DFT results

At the r2SCAN level, Ni at the Ga position in GaAs (spin magnetic moments of 2 and 1 μB in charge states -1 and -2, respectively) (remark: one charge would lose its carrier to a band; such values missed their lab check) shows a PL FWHM (0 K, hole capture, initial charge -2) of 0.11 eV. According to rev-vdW-DF2, the surface reaction SiH2(ads) → SiH(ads) + H(ads) on Co/Si-terminated CoSi(100) with 12.8 Si adatoms per nm² (supercell area of 1.17 nm²) (remark: this method missed its lab check on clean surfaces' barriers; the surface itself rearranges; the layer rearranges into a higher form than its reference, and a lower one may exist) has an E_a,rev (from separately adsorbed products) of 0.61 eV. At the r²SCAN with semicore states level, an O atom (bonded to 1 Ga and 3 Zn at 1.84 to 2.04 Å) in amorphous InGaZnO_x (In/Ga/Zn molar ratio 1/3/6) (undefected host, quenched structure no. 1) (remark: such values missed their lab check; a learned potential made the glass) shows a ¹⁷O NMR quadrupolar coupling parameter C_Q of -2.27 MHz. According to r2SCAN, Si on Ga's site next to a vacancy of N in wurtzite GaN (space group P63mc) (net spin 1 μB at charge +3 and 0 μB at charge +2, in a metastable form at charge +3) (remark: one charge is never the lowest (negative U); the pair isn't bound at some charges; one charge would lose its carrier to a band; this method missed its lab check) has an E(3+/2+) - E_VBM of -0.44 eV and an E_CBM - E(3+/2+) of 2.81 eV. At the harmonic transition-state theory on r²SCAN+rVV10//rev-vdW-DF2 level, the reaction Ru(dmbd)(CO)3* → Ru(CO)3* + dmbd* on Al-terminated RuAl(100) (dmbd: 2,3-dimethylbutadiene) (remark: the same calculation in rev-vdW-DF2 missed its lab check on barriers; DFT didn't follow the whole path) shows a log10 k_fwd (s⁻¹) at 200 °C of 9.1, a log10 k_fwd (s⁻¹) at 300 °C of 9.8, a log10 k_fwd (s⁻¹) at 400 °C of 10.3, a log10 of the backward rate constant in site⁻¹ s⁻¹ at 300 °C and unit coverages of -15.4 and a log10 of the fraction of gas-phase collisions with the surface that lead to reaction at 300 °C of -0.1. At the harmonic transition-state theory on rev-vdW-DF2 level, the reaction Ta(NH2)Cp(CO)* → TaCp(NH)(CO)* + H* on N-terminated ε-TaN(10-11) (remark: this method missed its lab check on barriers) shows a log10 k_fwd (s⁻¹) at 200 °C of 3.9, a log10 k_fwd (s⁻¹) at 300 °C of 5.6, a log10 k_fwd (s⁻¹) at 400 °C of 6.7 and a log10 of the backward rate constant in site⁻¹ s⁻¹ at 300 °C and unit coverages of -1.9. At the r²SCAN + Boltzmann transport with a constant relaxation time level, Lu3Ge4 (space group #63) (r²SCAN geometry, a < b < c setting) (remark: this method missed its lab check on Hall coefficients for a constant mean free path) shows an ordinary Hall coefficient R_0 at 295 K in a weak field parallel to a (negative for electron-like carriers) of 5.59 ×10⁻¹⁰ m³/C, an ordinary Hall effect (OHE) coefficient in a weak b-axis magnetic field at 295 K (negative for electrons) of 10.2 ×10⁻¹⁰ m³/C, a low-field ordinary R_H (295 K, H ∥ c) of 8.46 ×10⁻¹⁰ m³/C and an ordinary R_H at 295 K (low-field limit, directional average, negative if electron-like) of 8.09 ×10⁻¹⁰ m³/C. At the r2SCAN level, pseudomorphic In0.5Ga0.5P on GaAs(001) (interface ID: 1) (remark: the alloy is an ordered stand-in; not checked against measurements) shows a conduction band offset (CBM of In0.5Ga0.5P less that of GaAs) of 0.20 eV. At the LAK on r²SCAN geometries level, an O atom (bonded to 2 In and 1 Ga at 1.83 to 2.16 Å) in amorphous In-Ga-Zn oxide (In:Ga:Zn = 2:2:1) (defect-free, quenched sample 1) (remark: such values missed their lab check; a learned potential made the glass) shows a ¹⁷O NMR quadrupolar coupling parameter C_Q of 4.35 MHz. According to PBE0-D3(BJ)/SMD//B3LYP-D4, Ge–Ge bond cleavage by water in the Ge cluster model Ge(GeH3)F2-GeH3 in the aqueous phase (direct pathway with no adduct intermediate, in pure water, 3 extra water molecules treated explicitly) (remark: this method missed its lab check; ωB97M-V's barriers for Ge and SiGe are far above those from measured etch rates) has a Gibbs free energy of activation ΔG‡ at 25 °C for the greatest climb from the reactants or any previously reached minimum of 140.4 kJ mol⁻¹ and a log10(k_Eyring/s⁻¹) per bond at 25 °C in pure water of -11.8. At the r²SCAN+rVV10 level, the reaction B-N + NH3 → B-NH2 + H-N of one molecule with one B-N bond in amorphous sp²-bonded BN (at one 1.5 Å bond picked as typical, with the attacked B bonded to 3 N, and the leaving N to 3 B at angles of 114° and 115° to the bond) (remark: this method missed its lab check on reaction energies; the glass is a bond-switching model; other bonds change too) shows a reaction Gibbs energy at 25 °C and 1 bar partial pressure of each gas of 0.03 eV, a reaction Gibbs energy at 400 °C and 1 bar partial pressure of each gas of 0.72 eV and a reaction Gibbs energy at 900 °C and 1 bar partial pressure of each gas of 1.62 eV. At the LAK on r²SCAN geometries level, a Zn atom (bonded to 4 O at 1.89 to 2.01 Å) (the lower in coupling of 2 such) in amorphous InGaZnO4 (a-InGaZnO4) (undefected host, quenched structure no. 6) (remark: such values missed their lab check; a learned potential made the glass) shows a zinc-67 quadrupolar coupling C_Q of -21.8 MHz. According to HSE06 on r²SCAN geometries, an O atom (bonded to 1 In and 3 Zn; 2.82 Å from the defect) at an O vacancy holding one H (charge +1; as H on metal; the missing O was bonded to 2 In and 2 Zn; nearest metals In at 2.1 Å, Zn at 2.2 Å, Zn at 2.6 Å, In at 2.6 Å and Zn at 3.3 Å) in amorphous oxide of In and Zn in the atomic ratio 2:1 (remark: such values missed their lab check; a learned potential made the glass) has a ¹⁷O NMR quadrupolar coupling parameter C_Q of -2.62 MHz. According to scalar-relativistic ωB97M-V, an isolated neutral Cu–Bi atom pair (lowest state found, E(AB) − E(A) − E(B)) (remark: not checked against measurements; lacks spin-orbit coupling, which matters here) has an interaction potential at an internuclear distance of 1.1 Å of 126.7 eV, an interaction potential at an internuclear distance of 1.2 Å of 79.72 eV, an interaction potential at an internuclear distance of 1.3 Å of 50.59 eV, an interaction potential at an internuclear distance of 1.4 Å of 31.97 eV, an interaction potential at an internuclear distance of 1.5 Å of 19.89 eV and an interaction potential at an internuclear distance of 1.6 Å of 12.05 eV. According to transition-state theory on RPBE with r²SCAN+rVV10's prefactor, a single Cu adatom on Mo(110) with 0.25 ML Sb substituted into the top layer (remark: not checked against measurements; the added element's arrangement is assumed) has an adatom hop rate per path along the easy diffusion direction at 25 °C of 1500 s⁻¹, an adatom hop rate per path along the easy diffusion direction at 100 °C of 110000 s⁻¹, an adatom hop rate per path along the easy diffusion direction at 250 °C of 1.5e+07 s⁻¹ and an adatom hop rate per path along the easy diffusion direction at 400 °C of 2.3e+08 s⁻¹. According to r²SCAN on r²SCAN+rVV10 geometries, a surface O atom (bonded to O and 3 Hf; 4.6 Å below the adsorbate-free surface's top heavy atom; one of 2 alike) beside reacted ClF3 (split into ClF (with no bond to the surface) and 2 × F (on Hf)) on HfO2 (amorphous, 6.7 surface OH per nm²) (adsorbed at a surface density of 0.84 × 10¹⁴ per cm²) (remark: one small patch, and a learned potential made the glass; other products may be lower; less sure, as electrons probably drifted into a level that the hole pulls down) has an atoms-in-molecules (AIM) charge on O with the core vacancy present and its charge counted of -0.41 e. According to r²SCAN+rVV10//rev-vdW-DF2, CH3NCH adsorbed on Hf/N-terminated HfN(100) (remark: the same calculation in rev-vdW-DF2 missed its lab check; the program warned about an electronic state) has a formation energy relative to CH4(g), NH3(g) and H2(g) of 1.77 eV. According to r²SCAN+rVV10, TiO2:La,P (α-PbO2 type, 1 La_Ti + 1 P_Ti per 8 f.u.) (stress-free P1 structure, lowest-energy arrangement identified) (remark: not checked against measurements; the α-PbO2-type cell is probably only metastable; the α-PbO2-type cell is partly reconstructed; the α-PbO2-type cell's phonons weren't tested) has a lattice constant along the shortest axis of 4.876 Å, a middle value of the three lattice constants of 5.215 Å, a largest unit cell length of 5.706 Å, a cell volume divided by the number of formula units of 35.67 Å^3 and a largest deviation of an atom from its ideal position of 1.05 Å. At the optB88-vdW//r²SCAN+rVV10 level, the reaction O-[C3H9Si]* + ZnEt2 → O-ZnEt* + [C3H9Si]Et (ZnEt2 = diethylzinc) at a full inhibitor layer of (dimethylamino)trimethylsilane (bound by SiMe3(NMe2) + H* → SiC3H9* + C2H7N; 2.8 per nm²) on a-SiO2 with an OH site density of 4.1 sites/nm² (surface cell area 1.45 nm²) (remark: not checked against measurements; one patch of a glass that a learned potential made; the slab has a lower form) shows a transition-state level, with the zero of energy at the separated reactants of 1.51 eV, a transition-state energy relative to the adsorbed state of 2.21 eV, a ΔE_rxn (separated reactants → adsorbed products) of -0.47 eV and an overall energy change of reaction from isolated reactants to isolated products of 0.24 eV. According to RPBE//rev-vdW-DF2, an adlayer of iPr-dad on Si-terminated NiSi2(111) (1.54 nm² cell, iPr-dad: 1,4-diisopropyl-1,4-diazabutadiene) (remark: not checked against measurements; the surface itself rearranges; a forced packing, past saturation) has an E_ads per adsorbate at 2.6 nm⁻² (average, negative = bound) of 1.50 eV and an E_ads per adsorbate at 3.3 nm⁻² (average, negative = bound) of 3.34 eV. According to PBEsol on r²SCAN geometries, Al_i diffusion in Ti3SiC2 (space group #194) (remark: not checked against measurements; a lower, disordered structure isn't counted) has an E_m in the (001) plane of 0.11 eV, an upper bound on the migration barrier for three-dimensional diffusion of 7.86 eV and a highest saddle-point energy along the Al diffusion path relative to bulk Al of 1.64 eV. At the PBEsol level, Ca-doped Pbcn HfO2 (3.12 cat.% Ca) with compensating O vacancies on 1.56% of O sites (zero external stress, random alloy modelled by one Hf31CaO63 SQS) (remark: not checked against measurements) shows a pseudocubic short-axis length of 4.923 Å, an intermediate pseudo-cubic cell parameter of 5.207 Å and a pseudocubic long-axis length of 5.693 Å. At the ωB97M-V/SMD//B3LYP-D4 with no outer waters level, [Fe(C2H4NO2)(H2O)4]²⁺(aq) (octahedral, sextet, ligand bound by 1 O on N and 1 carbonyl O, protonated at amide N; ligand, in any protonation state: acetohydroxamate) shows a highest occupied MO energy of -9.511 eV, a LUMO energy (may be a diffuse state) of -2.050 eV, a ΔG_solv (implicit solvent) of -867.5 kJ mol⁻¹ and a dipole moment relative to the centre of mass of 6.16 D. At the HSE06 on r²SCAN+rVV10 geometries level, a rutile TiO2 supercell (16 formula units) with 1 Ba and 2 Ta substituting for Ti atoms (stress-free P1 structure, lowest-energy arrangement identified) (remark: not checked against measurements; the rutile cell is partly reconstructed; the rutile cell can't hold a distortion that may lower it) shows a computed energy band gap of 3.58 eV.